Computed values

Task: estimate the r2SCAN+rVV10 result for tetragonal Pb4GeS5 (#79).
Answer: mean electron effective mass 0.27 electron masses

Q: What does r²SCAN give for orthorhombic PdAg2Au3 (#70)?
A: The nearest neighbours (Ag–Au) is 2.87 Å, the nearest neighbours (Au–Au) is 2.88 Å and the nearest neighbours (Pd–Au) is 2.88 Å.

Task: estimate the r²SCAN result for rhombohedral NaNbF6 (#148).
Answer: quadrupole coupling size (Nb) 1.06 MHz, highest NQR line (Nb) 0.177 MHz, field gradient Vzz (F) 4.10 ×10²¹ V/m² and field gradient's asymmetry (F) 0.03

Q: What does r²SCAN give for monoclinic Ba2Ir2Si2B (#12)?
A: The volume is 22.8 Å³ per atom.

Q: What does r²SCAN give for Ca3IrZn2 (Pnma)?
A: The nearest neighbours (Ir–Zn) is 2.51 Å and the nearest neighbours (Ca–Ir) is 2.95 Å.

Task: estimate the r²SCAN result for HgTiO3 (R-3c).
Answer: electrons per atom (filled shells, Hg 5d) 9.9, band centre from the valence band top (filled shells, Hg 5d) -5.05 eV, electrons per atom (filled shells, Ti 3d) 1.9, band centre from the valence band top (filled shells, Ti 3d) -3.46 eV, electrons per atom (filled shells, O 2p) 5.0 and band centre from the valence band top (filled shells, O 2p) -2.54 eV

Q: What does r²SCAN give for tetragonal Ba2ScHO3 (#107)?
A: The elastic constant (C11) is 162 GPa, the elastic constant (C12) is 57.1 GPa, the elastic constant (C13) is 46.2 GPa, the elastic constant (C33) is 117 GPa, the elastic constant (C44) is 31.4 GPa and the elastic constant (C66) is 67.6 GPa.

Q: What does r2SCAN+U give for triclinic Fe2ScSnO6 (#1)?
A: The mean Bader basin volume (Fe) is 8.8 Å³, the mean Bader basin volume (Sc) is 8.5 Å³, the mean Bader basin volume (Sn) is 10.0 Å³ and the mean Bader basin volume (O) is 12.8 Å³.

Task: estimate the HSE result for monoclinic Sr2Cu2TeO6Br2 (#14).
Answer: computed least direct gap 3.91 eV and computed band gap with spin-orbit coupling 3.80 eV

Q: What does r²SCAN give for trigonal Cu2GeSe3 (#157)?
A: The band centre from the Fermi level (filled shells, Se 4p) is -4.18 eV.

Task: estimate the r²SCAN result for tetragonal HfZrIn2 (#123).
Answer: elastic constant (C11) 152 GPa, elastic constant (C12) 84.8 GPa, elastic constant (C13) 75.5 GPa, elastic constant (C33) 155 GPa, elastic constant (C44) 84.5 GPa and elastic constant (C66) 62.4 GPa

Task: estimate the r2SCAN + spin-orbit coupling result for tetragonal Mo4Cr5 (#139).
Answer: magnetic anisotropy constant -0.27 MJ/m³ and magnetic anisotropy energy -0.043 meV per magnetic atom